Calculated properties

[r2SCAN+SOC] AgHg2InTe4 in I-42m, Li substituting for Hg, 1 in 8 (remark: doubtful: it includes the strain energy of another functional's geometry): substitutional energy = -1.16 eV
[r2SCAN+SOC] SrMgPd2Ga in I-4m2, Zn substituting for Ga, 1 in 5: substitutional energy = 0.39 eV
[HSE06 hybrid DFT] zirconium(IV) molybdate in C2/m, no. 12, Zr-site Hf, 1 out of 4 (remark: doubtful: it includes the strain energy of another functional's geometry): substitutional energy = -0.92 eV
[r2SCAN+rVV10] Bi2Ge3O9 in P63/m, W substituting for Bi, 1 in 4: substitutional energy = 2.33 eV
[MACE-MPA-0+D3(BJ) (machine-learned potential)] beta-iron disilicide, Fe-site Ti (site 2 of 2), 1 out of 8: substitutional energy = 1.42 eV
[DFT (PBEsol)] Pd5Se4 in P21/c, no. 14, Se-site P (site 1 of 2), 1 out of 16: substitutional energy = 0.13 eV
[MACE-MPA-0+D3(BJ) (machine-learned potential)] 2H-zinc monoselenide, Zn-site Sc, 1 out of 24: substitutional energy = -1.46 eV
[PET-OMAD-S (machine-learned potential)] Si2TiZr2 in P4/mbm, no. 127, Ti-site Sc, 1 out of 6: substitutional energy = 0.12 eV
[PET-OMat-S (machine-learned potential)] Ca2MgCu2 in P-3m1, Al substituting for Mg, 1 in 6: substitutional energy = -0.59 eV
[DFT (PBEsol)] InAl3B2As6 in P1, Ga substituting for Al (site 2 of 3), 1 in 6: substitutional energy = 0.24 eV
[PET-OMat-S (machine-learned potential)] La4Sr in I4/mmm, no. 139, Sr-site Eu, 1 out of 5: substitutional energy = -0.15 eV
[DFT (PBEsol)] Ir5Mo2Pt in Amm2, no. 38, Mo-site Nb (site 2 of 2), 1 out of 8: substitutional energy = -1.21 eV
[MACE-MPA-0 (machine-learned potential)] TiTa3RuCo7 in R3m, Cu substituting for Ru, 1 in 4: substitutional energy = 0.50 eV
[r2SCAN+D3(BJ)-ATM] BrINbSe2 in P-1, no. 2, I-site Te, 1 out of 6: substitutional energy = 1.45 eV
[SevenNet-0 (machine-learned potential)] A15 AuV3, Au-site Ti, 1 out of 8: substitutional energy = 0.38 eV
[HSE06 hybrid DFT] K2NiF4-type calcium orthosilicate, Ca-site Mg, 1 out of 10 (remark: doubtful: it includes the strain energy of another functional's geometry): substitutional energy = 1.87 eV